{"compound": "Al(N(CH3)2)2I adsorbed on Al/Cu-terminated θ-CuAl2(101)", "method": "rev-vdW-DF2", "remark": "this method missed its lab check on binding energies", "adsorption Gibbs free energy ΔG_ads(T, p) at T = 200 °C and p = 10 Pa, harmonic approximation [eV]": -0.89, "adsorption Gibbs free energy ΔG_ads(T, p) at T = 300 °C and p = 10 Pa, harmonic approximation [eV]": -0.57, "adsorption Gibbs free energy ΔG_ads(T, p) at T = 400 °C and p = 10 Pa, harmonic approximation [eV]": -0.25}
{"compound": "ZB gallium arsenide", "system": "vacant Ga site next to a C substitutional on As, net magnetization 0 μB (q = 0), 1 μB (q = -1), metastable geometry for q = -1", "method": "DD-r2SCAN", "remark": "the same atoms are lower as another defect; the pair isn't bound at some charges", "(0/−) CTL above the VBM [eV]": 1.08, "(0/−) CTL below the CBM [eV]": 0.27}
{"compound": "gaseous MoOCl(NMe2)", "system": "name: chloro(dimethylamido)oxomolybdenum", "method": "G0W0@ωB97X-D3(BJ)//ωB97X-D3(BJ)", "remark": "not checked against measurements; a ground state's spin is unsure", "negative of the energy of occupied level 25 relative to vacuum, counted from the highest, degenerate levels grouped [eV]": 28.2}
{"compound": "RuCp2 adsorbed on Si(111), with one F on each top Si atom", "system": "coverage 0.87 per nm², intact", "method": "r2SCAN+rVV10", "remark": "the gap nearly closes, so it's sensitive to the cell and method; an idealized termination", "shortest nonbonded Ru···F distance between adsorbate Ru and surface F [Å]": 3.59}
{"compound": "a shorted capacitor of polar (Pca21) Hf0.5Zr0.5O2 (001) between Mo(110) electrodes", "system": "8 cation planes thick, ordered alloy, bcc Mo strained to fit the film, abrupt single-domain model, polarization counted from cubic fluorite, with Hf in place of all the outermost cations at its top interface, polarized toward the top interface, planes counted from the interface that the polarization points away from", "method": "r2SCAN+rVV10", "remark": "not checked against measurements", "cation–anion polar displacement along the film normal in cation plane 2 [Å]": 0.27, "cation–anion polar displacement along the film normal in cation plane 3 [Å]": 0.29, "cation–anion polar displacement along the film normal in cation plane 4 [Å]": 0.29, "cation–anion polar displacement along the film normal in cation plane 5 [Å]": 0.29, "cation–anion polar displacement along the film normal in cation plane 6 [Å]": 0.29, "cation–anion polar displacement along the film normal in cation plane 7 [Å]": 0.29}
{"compound": "a-In–Ga–Zn–O with cation ratio In:Ga:Zn = 3:2:1", "system": "Zn atom (neighbours O at 1.92, 1.93, 2.02 and 2.03 Å; nearest metal Zn at 2.74 Å; 2.27 Å from the defect) at interstitial H (charge +1; as a hydroxyl; nearest metals Zn at 2.3 Å, In at 2.4 Å, In at 2.6 Å, In at 2.7 Å and In at 3.5 Å)", "method": "DFT (r2SCAN)", "remark": "such values missed their lab check; a learned potential made the glass", "⁶⁷Zn NQCC (C_Q) [MHz]": -22.3, "asymmetry ηQ of the quadrupole coupling tensor": 0.86}
{"compound": "Cl/Au(100) with 11.9 Cl atoms nm⁻² adsorbed on the originally clean surface", "system": "1.34 nm² surface cell", "method": "RPBE//r2SCAN+rVV10", "remark": "a rebuilt layer, which a real surface needn't reach; r2SCAN+rVV10 missed its lab check on level shifts", "Φ [eV]": 6.56, "work function shift with respect to the unmodified surface [eV]": 1.71}
{"compound": "GaF3(01-12) at its fivefold site", "system": "reaction Ga* + 3 F* + NH3(g) → Ga vacancy + GaF2(NH2)(g) + HF(g) at a top Ga atom (originally bonded to 5 F), 2.01 nm² cell", "method": "RPBE//r2SCAN+rVV10", "remark": "r2SCAN+rVV10 missed its lab check on which materials etch", "overall reaction energy per atom removed [eV]": 2.57}
{"compound": "bixbyite In2O3", "space_group": "Ia-3", "system": "Zn on In's site, C2-symmetric In site, charge +3, 2 unpaired electrons, no free-carrier scattering, 1e20 defects/cm³", "method": "r2SCAN + T-matrix and Boltzmann transport", "remark": "this method missed its lab check on dopants that give free carriers; the defect's scattering is probably a little low; leaves out scattering by the defect's spin or reorientation; rough, as an atom is too loosely held to be harmonic; sensitive to a small gap between the defect's levels", "mean phonon relaxation rate due to defect scattering at 0.5 THz [ns⁻¹]": 7.9, "mean phonon relaxation rate due to defect scattering at 1 THz [ns⁻¹]": 240, "mean phonon relaxation rate due to defect scattering at 1.5 THz [ns⁻¹]": 43, "mean phonon relaxation rate due to defect scattering at 2 THz [ns⁻¹]": 32, "mean phonon relaxation rate due to defect scattering at 3 THz [ns⁻¹]": 99, "mean phonon relaxation rate due to defect scattering at 4 THz [ns⁻¹]": 120}
{"compound": "solid Sn(C10H20NO3)(OtBu) (C10H20NO3 has SMILES CC(C)([O-])CN(CC[O-])CC(C)(C)[O-])", "system": "P21/c molecular crystal with 8 formula units in the primitive unit cell", "method": "rev-vdW-DF2", "average Sn–O bond length [Å]": 2.020, "average Sn–N bond length [Å]": 2.341, "nearest O–H distance between neighboring molecules [Å]": 2.34, "nearest C–H distance between neighboring molecules [Å]": 2.69, "closest intermolecular H···H contact [Å]": 2.17, "nearest Sn–C distance between neighboring molecules [Å]": 3.83}
{"compound": "ZrSiO4", "space_group": "I41/amd", "system": "P on Si's site next to interstitial H, charge -2, atom: P with 1 H at 1.38 Å, 3 O at 1.66 to 1.81 Å and 1 Si at 2.48 Å, part of the defect", "method": "PBEsol ΔSCF on r2SCAN geometries", "remark": "such values missed their lab check, which had only other elements", "P 2p XPS chemical shift vs. P on the Si site (q = +1) [eV]": -3.92}
{"compound": "*Ti(CH3)Cl → *Ti(CH3) + *Cl on the Si/Ti-terminated Ti5Si3(0001) facet", "method": "harmonic transition-state theory on RPBE//rev-vdW-DF2", "remark": "the program warned about an electronic state", "decadic logarithm of the forward rate coefficient in s⁻¹ at 200 °C": 7.7, "decadic logarithm of the forward rate coefficient in s⁻¹ at 300 °C": 8.5, "decadic logarithm of the forward rate coefficient in s⁻¹ at 400 °C": 9.1, "log₁₀(k_−1/s⁻¹), reverse step, per site with θ = 1 for each reacting adsorbate, T = 300 °C": 6.3}
{"compound": "hexagonal titanium disilicide", "space_group": "P6_222", "system": "C40, tension ∥ [0001], all other σij = 0", "method": "DFT (r2SCAN)", "remark": "past the first instability in r2SCAN", "strain perpendicular to both the pulling direction and [2-1-10] at 12.5% axial extension [%]": -0.8, "strain perpendicular to both the pulling direction and [2-1-10] at 15% axial extension [%]": -0.9, "strain perpendicular to both the pulling direction and [2-1-10] at 17.5% axial extension [%]": -1.0, "strain perpendicular to both the pulling direction and [2-1-10] at 20% axial extension [%]": -1.3, "strain perpendicular to both the pulling direction and [2-1-10] at 22.5% axial extension [%]": -1.5, "strain perpendicular to both the pulling direction and [2-1-10] at 25% axial extension [%]": -1.8}
{"compound": "the first intermediate in the aqueous oxidation of the Si-Ge bond of Si(OH)3-GeH3 (a cluster model of SiGe) by H2O2 with F⁻", "system": "3 further explicit waters, etchant at 1 mol/L, its parts already together, multistep oxidation; at this point: adduct", "method": "B3LYP-D4/C-PCM", "interatomic distance r(Si-Ge) for the bond to the departing group [Å]": 2.407, "silicon–fluorine distance in the new bond [Å]": 1.776, "∠(new bond, bond to LG) [°]": 85}
{"compound": "hexagonal La2O3(0001) hydroxylated to 10.0 OH groups/nm²", "system": "C atom (in C2H3O2; bonded to 2 O and C) of reacted acetic acid (split into C2H3O2 (on La) and H (on O)), at a coverage of 0.83/nm²", "method": "PBEsol ΔSCF on r2SCAN+rVV10 geometries", "remark": "not checked against measurements; one of several forms of this termination; the surface is metastable, as it has a lower form; other products may be lower; a little less sure, as it converged slowly", "C 1s XPS chemical shift referenced to the C atom bonded to C and 2 O in the free AcOH molecule [eV]": -2.86}
{"compound": "pre-reaction complex of the gas-phase protolysis Ta(CH3)3Cl2 + HI → Ta(CH3)3ClI + HCl", "system": "multiplicity = 1", "method": "r2SCAN-D4//ωB97X-D3(BJ)", "remark": "not checked against measurements", "H − H(separated reactants) at 298 K [kJ/mol]": -6.4}